With HSE06+D3(BJ), we obtain for hexagonal ordered GaSe0.75S0.25 [P6_3mc] ((0001) in-plane biaxial strain of -2.4%) a theoretical direct band gap of 2.592 eV, a strain energy of 11.68 meV atom⁻¹ and an average in-plane stress (σxx + σyy)/2 (tensile > 0) of -3.543 GPa.

Calculations on ScGaAl2N4 [Cmmm] (+2% biaxial strain in the (100) plane, other dimensions held) with PBEsol yield a strain energy of 13.30 meV atom⁻¹ and an average in-plane stress (σxx + σyy)/2 (tensile > 0) of 11.12 GPa.

With r2SCAN, we obtain for orthorhombic HfSi2GeO8 [Cmm2] an effective mass of electrons of 0.48 mₑ.

Calculations on trigonal ordered Mg0.25Cd0.25Hg0.5Te [P3m1] with WC (remark: doubtful: it includes the strain energy of another functional's geometry) yield a ΔEf of -0.4 eV per atom.

Calculations on tetragonal CsHSe [I4mm] with TM yield an effective mass of electrons of 0.41 mₑ.

Calculations on BaRuSb [P4/nmm] with MACE-MPA-0 (machine-learned potential) yield a ΔEf of -0.5 eV per atom.

With r2SCAN, we obtain for rhombohedral ordered Mg0.5Hg0.5S0.75Se0.25 [R3m] an atomic volume of 25 A^3/atom.

Calculations on SiSe [Cmc21] with SCAN+rVV10 yield a theoretical band gap Eg of 0.6 eV.

With PBEsol+D3(BJ), we obtain for tetragonal Zn4BeSTe4 [I-4] an orientationally averaged effective hole mass (harmonic average) of 0.251 mₑ.

With HSE06, we obtain for trigonal AlIn2As2Sb [P3m1] (lattice parameters set to In2AlP2Sb values) (remark: without LO-TO splitting) a maximum zone-center phonon frequency (no LO-TO splitting) of 347 cm-1.

Calculations on PdCuSb2 [P-3m1] (on the lattice of PdAuSb2) with HSE06 yield a theoretical band gap Eg of 0.0 eV.

With LDA, we obtain for monoclinic Al2CuSe3Cl [Cm] (remark: doubtful) an orientationally averaged effective hole mass (harmonic average) of 0.783 mₑ.